Simulation summary

formula & space group & functional & computed band gap [eV] \\
\hline
PtZnSn & F4̄3m, #216 & r2SCAN & 0.00 \\
AgPaTe₃ & Cmcm, #63 & HSE06 & 0.33 \\